First-principles data

| compound | symmetry | case | theory | remark | result |
|---|---|---|---|---|---|
| rhombohedral Ge₃Si₅ | R3m | bismuth-for-germanium substitution (Bi_Ge) (site 2 of 3), on 1 of 12 sublattice sites | WC | - | calculated energy gap between occupied and unoccupied states 0.000 eV |
| rhombohedral PbSnSe₂ (lead tin selenide) | R3̄m | neutral lead on the tin site (Pb_Sn), 28-atom host supercell | PBE0 | doubtful: the step to a band edge, which was taken from another method's bands, may not hold here | calculated energy gap between occupied and unoccupied states 0.126 eV |
| hexagonal RbMo₃Te₃ (rubidium molybdenum telluride) | P6₃/m | - | PBEsol | - | calculated energy gap between occupied and unoccupied states 0.000 eV |
| triclinic Ge₇N₁₆Si₅ | P1 | neutral nitrogen vacancy defect (v_N) (site 15 of 16), 28-atom host supercell | PBE | - | calculated energy gap between occupied and unoccupied states 0.000 eV |
| hexagonal KMo₃Se₃ (potassium molybdenum selenide) | P6₃/m | neutral potassium vacancy defect (v_K), 28-atom host supercell | LDA | - | calculated energy gap between occupied and unoccupied states 0.000 eV |
| 1T-SSeSn | - | phosphorus-for-selenium substitution (P_Se), biaxial ε∥ = +0.75% on (0001), 25% P | PBEsol | - | calculated energy gap between occupied and unoccupied states 0.000 eV |
| BaSrTi2O6 | P4mm | Fe substituting for Ti (6-fold site), 1 in 6 | PBE0 | - | calculated energy gap between occupied and unoccupied states 0.000 eV; net spin magnetic moment per cell 4 μ_B; largest on-site spin moment 3.461 μ_B |
| molybdenite (MoS₂) | P6₃/mmc | neutral molybdenum vacancy defect (v_Mo), 24-atom host supercell | HSE06 | doubtful: the moment doesn't fit the electron count, so bands are partly filled on this k-mesh | calculated energy gap between occupied and unoccupied states 0.000 eV; net spin magnetic moment per cell 1.5 μ_B; largest on-site spin moment 0.187 μ_B |
| monoclinic S₅Se₃Sn₂Zr₂ | Cm | neutral sulfur vacancy defect (v_S) (site 3 of 3), 24-atom host supercell | PBEsol | - | calculated energy gap between occupied and unoccupied states 0.000 eV |
| high-temperature clinoenstatite (MgSiO3) | C2/c | N substituting for O (3-fold site), 4.17% N | HSE06@PBE | - | calculated energy gap between occupied and unoccupied states 3.131 eV; net spin magnetic moment per cell 1 μ_B; largest on-site spin moment 0.284 μ_B |
| trigonal C₆HfSi₃Ti₂ | P31m | boron-for-carbon substitution (B_C) (next to 3 Si and 1 Ti), x_B = 16.7% | PBE | - | calculated energy gap between occupied and unoccupied states 0.000 eV |
| GeSb2Se2Te2 | R3m | - | optB86b-vdW | - | calculated energy gap between occupied and unoccupied states 0.048 eV |
| triclinic SSb₄Te₅ | P1 | - | optB88-vdW | - | calculated energy gap between occupied and unoccupied states 0.132 eV |
| monoclinic PdSSe | P2₁/c | neutral selenium vacancy defect (v_Se), 24-atom host supercell | PBE | - | calculated energy gap between occupied and unoccupied states 0.000 eV |
| trigonal SeTeW | P3m1 | niobium-for-tungsten substitution (Nb_W) (site 1 of 4), on 1 of 12 sublattice sites | optB88-vdW | - | calculated energy gap between occupied and unoccupied states 0.000 eV |
| Al6C3N2 | R-3m | neutral Al vacancy (next to 1 C and 3 N), 33-atom cell | PBE | - | calculated energy gap between occupied and unoccupied states 0.000 eV |
| orthorhombic As₃In₄P | Cmm2 | neutral indium self-interstitial (Inᵢ), 32-atom host supercell | PBE | - | calculated energy gap between occupied and unoccupied states 0.000 eV |
| hexagonal Ga₂SeTe | P6₃mc | arsenic-for-selenium substitution (As_Se), on 1 of 8 sublattice sites | LDA | - | calculated energy gap between occupied and unoccupied states 0.000 eV |
| orthorhombic GeMgSSe | Pmm2 | antimony-for-germanium substitution (Sb_Ge), on 1 of 8 sublattice sites | PBE | - | calculated energy gap between occupied and unoccupied states 0.000 eV |
| trigonal Mg₂ZnO₃ (magnesium zinc oxide) | P3m1 | aluminum-for-magnesium substitution (Al_Mg) (site 3 of 4), x_Al = 25% | r2SCAN | - | calculated energy gap between occupied and unoccupied states 0.000 eV |
| trigonal Ba₃Zr₂HfO₉ (barium zirconium hafnium oxide) | P3̄m1 | strontium-for-barium substitution (Sr_Ba) (site 2 of 2), on 1 of 6 sublattice sites | HSE06@PBE | - | calculated energy gap between occupied and unoccupied states 5.102 eV |
| rhombohedral CoNiTi₂O₆ (cobalt nickel titanium oxide) | R3 | iron-for-cobalt substitution (Fe_Co), on 1 of 4 sublattice sites | r2SCAN | - | calculated energy gap between occupied and unoccupied states 0.000 eV |
| SnMgSTe | R3m | - | LDA | - | calculated energy gap between occupied and unoccupied states 0.076 eV |
| Na2TaNbO6 | C2 | Hg substituting for Na (site 2 of 2), 25% Hg | HSE06 | - | calculated energy gap between occupied and unoccupied states 1.186 eV; net spin magnetic moment per cell 1 μ_B; largest on-site spin moment 0.447 μ_B |
| 3R-AgInO₂ | - | neutral hydrogen interstitial defect (Hᵢ), 28-atom host supercell | PBE+D4 | - | calculated energy gap between occupied and unoccupied states 0.000 eV |
| rhombohedral B₄GaN₃P₂ | R3m | lead-for-gallium substitution (Pb_Ga), on 1 of 4 sublattice sites | r2SCAN | - | calculated energy gap between occupied and unoccupied states 0.000 eV |
| Ge4SSe3 | Pm | Al substituting for Ge (site 4 of 4), 6.25% Al | rev-vdW-DF2 | - | calculated energy gap between occupied and unoccupied states 0.021 eV |
| rhombohedral Sb₂Se₂Te | R3m | bismuth-for-tellurium substitution (Bi_Te), x_Bi = 14.3% | LDA | - | calculated energy gap between occupied and unoccupied states 0.000 eV |
| Sn3GeSi2N8 | Pm | neutral Sn-on-Si antisite (site 1 of 2), 28-atom cell | HSE06@PBE | - | calculated energy gap between occupied and unoccupied states 2.243 eV |
| Si7Ge6Sn | Cm | neutral Si vacancy (site 7 of 7), 42-atom cell | PBEsol | - | calculated energy gap between occupied and unoccupied states 0.000 eV |
| WMo3S4Se4 | P3m1 | - | optB88-vdW | - | calculated energy gap between occupied and unoccupied states 0.191 eV |
| Zn6S4SeTe | P3m1 | Bi substituting for Te, 1 in 4 | PBEsol | doubtful: the moment doesn't fit the electron count, so bands are partly filled on this k-mesh | calculated energy gap between occupied and unoccupied states 0.000 eV |